formula  case  functional  remark  energy change from the stoichiometric interface (relative to H2 at 0 K, uncorrected) [eV per H added]
wurtzite Al0.67Sc0.33N(0001) film sandwiched between two Pt(111) electrodes under short-circuit boundary conditions  8 cation planes thick, ordered alloy with zigzag chains of the rarer cation, fcc Pt strained to fit the film, abrupt single-domain model, with 1/3 H added for each outermost cation at its top interface, polarized away from the top interface  spin-polarized r2SCAN+rVV10 on geometries relaxed without spin  not checked against measurements; includes any change in the interface's reconstruction  -0.55
short-circuited W(110)/Pca2_1-Hf0.5Zr0.5O2(001)/W(110) heterostructure  abrupt-interface single-domain slab with 8 cation planes, ordered cation arrangement, film lattice imposed in plane on bcc W, zero of polarization at cubic fluorite, 1/2 H inserted at the top interface per topmost cation, P toward the bottom electrode  PBEsol with a finer k-mesh on r2SCAN+rVV10 geometries  not checked against measurements; includes any change in the interface's reconstruction  -0.49